First-principles data

At the r²SCAN level, a Ga atom (bonded to 4 O at 1.81 to 1.89 Å) (the higher in coupling of 2 such) in a-InGaO (In:Ga = 1:1) (pristine structure from quench run 2) (remark: such values missed their lab check; a learned potential made the glass) shows a ⁷¹Ga QCC (C_Q) of 21.4 MHz and an EFG tensor asymmetry of 0.43.

According to transition-state theory on ωB97M-V//r2SCAN+rVV10 with a CCSD(T) cluster correction, the reaction SiHCl(g) + H* → SiH2Cl* (insertion in a surface bond) at a surface Si atom on hydrogen-covered 4H-SiC(0001) (0.98 nm² surface cell) (remark: not checked against measurements) has a log10 r (r in s⁻¹ per free site), from the gas phase at 1 Torr and 1100 °C of 1.7, a log10 r (r in s⁻¹ per free site), from the gas phase at 1 Torr and 1350 °C of 1.8 and a log10 r (r in s⁻¹ per free site), from the gas phase at 1 Torr and 1600 °C of 1.9.

At the rev-vdW-DF2 level, a (10-10) slab of VSi2 (vanadium disilicide) (P6222, No. 180) (outer planes as cut: Si/V2/Si/Si2 at depths of 0.0/0.7/1.4/2.0 Å) (remark: not checked against measurements) shows a surface energy σ (at mid-range chemical potentials) of 2.83 J/m2, a surface energy σ (Si-poor limit) of 2.75 J/m2 and a surface energy σ (Si-rich limit) of 2.91 J/m2.

At the ωB97M-V//ωB97X-D3(BJ) level, the breakup of the free negative ion TeOF2⁻ into TeOF and F⁻ fragments (remark: not checked against measurements) shows a 0 K dissociation energy of 2.83 eV.

At the RPBE on rescaled r2SCAN geometries level, an isolated 0.7 nm thick (110) slab of Nb (columbium) (Im-3m, No. 229) (3 monolayers) (remark: not checked against measurements) shows a per-atom excess energy E_exc vs. bulk (0 K) of 0.638 eV per atom and an effective surface energy γ_eff at 0 K (excess energy per nominal area) of 1.94 J/m2.

At the HSE06 on r2SCAN geometries level, an O atom (bonded to 4 In; 2.66 Å from the defect) at an O vacancy holding one H (charge +1; as H on metal; the missing O was bonded to 3 In; nearest metals In at 2.3 Å, In at 2.7 Å, In at 2.8 Å, In at 2.8 Å and In at 3.6 Å) in amorphous form of In2O3 (remark: such values missed their lab check; a learned potential made the glass) shows a ¹⁷O C_Q of 2.38 MHz.

According to LDA, a stack of α-In2Se3-type In2S3 (fourfold side up), α-In2Se3-type In2S3 (fourfold side down) and α-In2Se3-type In2S3 (fourfold side down) (bottom to top) in AcBbA BcCaB CaAbC stacking (sites labeled bottom to top, uppercase for anions and lowercase for cations) (remark: not checked against measurements; rough, as the gap is nearly or fully closed; the LDA lacks long-range dispersion) has a layer-layer binding energy per vdW interface of 9.82 meV/Å².

According to transition-state theory on rev-vdW-DF2//r2SCAN+rVV10, the reaction Hf(OtBu)4 → Hf(OtBu)3* + OtBu* (Hf(OtBu)4 = tetrakis(tert-butoxo)hafnium) at a full inhibitor layer of (dimethylamino)trimethylsilane (bound by SiMe3(NMe2) → SiC5H14N* + ½ H2; 2.0 per nm²) on bare W(110) (1.48 nm² cell, gas at 10 Pa) (remark: not checked against measurements; from a constrained structure, not a true saddle; the final products' energy is unknown; the inhibitors move aside, over an unknown barrier; with estimated vibrations) has a log10 of net reaction events per site per second at 150 °C, disregarding competing reactions of -47.0, a log10 of net reaction events per site per second at 250 °C, disregarding competing reactions of -39.4 and a log10 of net reaction events per site per second at 350 °C, disregarding competing reactions of -34.2.

At the r2SCAN-D4//ωB97X-D3(BJ) level, the gas-phase dissociative ionization e⁻ + CF3CH=CHF → CF3CHCF⁺ (rearranged) + H + 2 e⁻ (parent molecule: (E)-1,3,3,3-tetrafluoropropene) shows a thermochemical threshold E_th(0 K) of 11.48 eV.

At the LAK on r2SCAN geometries level, an O atom (bonded to 1 Ga and 2 Zn; 2.90 Å from the defect) at interstitial H (charge +1; as a hydroxyl; nearest metals Zn at 2.4 Å, In at 2.7 Å, Zn at 2.9 Å, Ga at 3.0 Å and Zn at 3.0 Å) in amorphous InGaZnO4 (cooled at 3 K/ps) (remark: such values missed their lab check; a learned potential made the glass; includes a lasting rearrangement of the glass) shows a ¹⁷O C_Q of 3.35 MHz.

At the r2SCAN+rVV10 level, the reaction O-[C3H9Si]* + MoCl5 → O-MoCl4* + [C3H9Si]Cl at a full inhibitor layer of (dimethylamino)trimethylsilane (bound by SiMe3(NMe2) + H* → SiC3H9* + C2H7N; 3.0 per nm²) on hydroxylated monoclinic ZrO2(-111) with 4.5 bridging OH nm⁻² (1.33 nm² supercell) (remark: a surface atom is drawn up, over an unknown barrier; an unconfirmed saddle; other bonds change too) shows a transition-state Bader charge of the reacting O atom of -1.03 e, a transition-state Bader charge of the reacting Si atom of 2.94 e, a transition-state Bader charge of the reacting Mo atom of 2.22 e and a transition-state Bader charge of the reacting Cl atom of -0.63 e.

At the B3LYP-D4/C-PCM level, the first transition state in the aqueous cleavage of the Hf-O bond of Hf(OH)3-OAl(OH)2(H2O) (a cluster model of doped or mixed HfO2) by HF2⁻ (3 further explicit waters, etchant at 1 mol/L, a path on which the metal first binds the new group; at this point: Hf-F forms) shows a length of the Hf–O bond to the leaving group of 2.177 angstrom, a magnitude of the unstable-mode frequency of 120 cm⁻¹, an internuclear distance of the nascent Hf–F bond of 2.903 angstrom and an angle between the forming bond and the leaving-group bond of 77 degrees.

At the a collision-limit estimate on PBE0-D3(BJ) level, the gas-phase reaction P(vinyl)3 → P(vinyl)2 + vinyl (remark: not checked against measurements) shows an upper-bound log10 k(p→∞) at 200 °C, with k in s⁻¹ of -13.4, an upper-bound log10 k(p→∞) at 300 °C, with k in s⁻¹ of -7.7 and an upper-bound log10 k(p→∞) at 400 °C, with k in s⁻¹ of -3.7.

According to scalar-relativistic r2SCAN, an isolated pair of neutral Br and Mo atoms (lowest electronic state found) has a HOMO energy at 2.2 Å of -4.87 eV.

According to RPBE, the L12 Al3Sc(111) / about 10 Å of melt-quenched TaN / L12 Al3Sc(111) junction (lowest-energy pick from 3 small samples, bottom up, close-packed rows parallel, leads twinned with respect to each other) (remark: the same calculation in r2SCAN missed its lab check; a learned potential made the glass; the film has reacted with the leads) has a rigid W_sep at the weakest rigid cut of 2.12 J/m2, a relaxed work of separation at the weakest rigid cut of 1.96 J/m2, a rigid work of separation (between the lower Al3Sc and the TaN) of 3.26 J/m² and a rigid work of separation (between the TaN and the upper Al3Sc) of 4.68 J/m².

According to harmonic transition-state theory on rev-vdW-DF2, the reaction Ti(CH3CH(CH3)O)2(NH)* + H* → Ti(CH3CH(CH3)O)(NH)* + CH3CH(CH3)OH* on N/Ti-terminated TiN(100) (remark: this method missed its lab check on barriers; the saddle is only one stage's, and another may be higher; a lower minimum than the products' lies just after the saddle; DFT didn't follow the whole path) has a log10 k_b (s⁻¹ per site, unit coverages) at 300 °C of 11.0.